Computed values

DFT (PBEsol) gives MgPbHg6Se8 in #6 (keeping the CdPbHg6Se8 lattice) a median of the optical transition energies of 3.116 eV.

DFT (r2SCAN) gives B2 HfRu in Pm-3m (+1.5% uniaxial strain along [111]) a min. optical phonon freq. at Γ (imag. as negative) of 162.4 cm⁻¹.

DFT (PBEsol) gives PdAuIn2 in #164 an incompressibility of 99 GPa.

DFT (r2SCAN) gives TiVPd4 in #12 an incompressibility of 193 GPa.